Calculated properties

## CaY2Te4 (Cmcm)
r2SCAN+rVV10 results
mean Bader basin volume (Ca): 15.7 Å³
mean Bader basin volume (Y): 16.3 Å³
mean Bader basin volume (Te): 45.7 Å³

## RhIr3Ge4 (Pm)
r2SCAN meta-GGA results
mean Bader basin volume (Rh): 16.4 Å³
mean Bader basin volume (Ir): 18.6 Å³
mean Bader basin volume (Ge): 13.0 Å³

## ordered InSe0.75S0.25 (Pmn21)
r2SCAN+rVV10 results
mean Bader basin volume (In): 28.4 Å³
mean Bader basin volume (Se): 35.3 Å³
mean Bader basin volume (S): 34.2 Å³

## Cs2AsS5 (P-1)
r2SCAN+rVV10 results
mean Bader basin volume (Cs): 38.3 Å³
mean Bader basin volume (As): 14.9 Å³
mean Bader basin volume (S): 32.0 Å³

## ThAu2Ge2 (I4/mmm)
r2SCAN meta-GGA results
mean Bader basin volume (Th): 23.4 Å³
mean Bader basin volume (Au): 21.9 Å³
mean Bader basin volume (Ge): 17.5 Å³

## La12Ni5Zn (Immm)
r2SCAN meta-GGA results
mean Bader basin volume (La): 29.5 Å³
mean Bader basin volume (Ni): 23.7 Å³
mean Bader basin volume (Zn): 37.9 Å³

## C7H13InO2 (P-1)
r2SCAN+rVV10 results
mean Bader basin volume (In): 17.1 Å³
mean Bader basin volume (H): 6.8 Å³
mean Bader basin volume (C): 10.6 Å³
mean Bader basin volume (O): 16.4 Å³

## RhPd12Ag3 (P4/mmm)
r2SCAN meta-GGA results
mean Bader basin volume (Rh): 14.8 Å³
mean Bader basin volume (Pd): 15.4 Å³
mean Bader basin volume (Ag): 14.9 Å³